{"formula": "MoRh4Cu", "sg": "I422", "xc": "LDA", "density of states within about 0.2 eV of the Fermi level [states/eV per atom]": 1.183}